Crystal, Symmetry, Case, Theory, Elastic strain energy [meV per atom], "Uniaxial stress (+ tensile, − compressive) [GPa]"
Ag2Li4BiSb, P4/nmm, -0.5% uniaxial strain along [100], PET-OMat-S (machine-learned potential), 0.073, -0.247